monocation [Pb(C2H7NO)(OH)]⁺ in water solution, distorted trigonal pyramidal, singlet, ligand bound by 1 alcohol OH and 1 amine N, protonated at coordinated alcohol O; ligand, in any protonation state: ethanolamine | ωB97M-V/SMD//B3LYP-D4 with no outer waters | net atomic charge of lead from intrinsic atomic orbitals 1.28 e | intrinsic atomic orbital charge on the ethanolamine ligand 0.36 e | IAO charge on the hydroxide ligand -0.65 e | max q_IAO(H) 0.424 e